First-principles data

Calculations on La4Bi2O9 [P1] (element: Bi) with r²SCAN, with a core hole yield an average Bi 4f7/2 core-electron binding energy (CEBE) in the core-hole approach of 157.33 eV and a ΔE_B of Bi 4f7/2 (max − min over sites) of 0.20 eV. Calculations on TlBi2Se4 [R-3m] (element: Bi) with r²SCAN, with a core hole yield an average Bi 4f7/2 core-electron binding energy (CEBE) in the core-hole approach of 157.35 eV and a ΔE_B of Bi 4f7/2 (max − min over sites) of 0.00 eV.